Calculated properties

Compound & Space group & Method & Signed inversion gap at the G0W0 level (negative when bands are inverted) [eV] & G0W0 class margin [eV] \\
\hline
zinc blende GaSb & - & G₀W₀@HSE06 with spin-orbit coupling & 0.84 & 0.84 \\
IrAl$_{5}$ & I4/mcm & G₀W₀@HSE06 with spin-orbit coupling & 1.16 & 1.16 \\
GeAs2Te4 & R-3m & G₀W₀@HSE06 with spin-orbit coupling & 0.47 & 0.47 \\
ordered GaSb$_{0.75}$As$_{0.25}$ & I$\bar{4}$2m & G₀W₀@HSE06 with spin-orbit coupling & 0.81 & 0.81 \\